Calculated properties

SiMe3(OMe) adsorbed on dried amorphous SiO2, with strained, exposed Si and 1.4 free OH per nm², intact molecule, surface coverage 0.69 nm^-2; r2SCAN+rVV10 (remark: this method missed its lab check; one small patch, and a learned potential made the glass; the surface is metastable, as it has a lower form); E_ad (negative values indicate attraction to the surface): -1.53 eV
InGaZnO₄ in the amorphous phase, Zn atom (bonded to 4 O at 1.93 to 2.06 Å), pristine structure from quench run 1; HSE06 on r2SCAN geometries (remark: such values missed their lab check; a learned potential made the glass); QCC C_Q for Zn-67: -21.3 MHz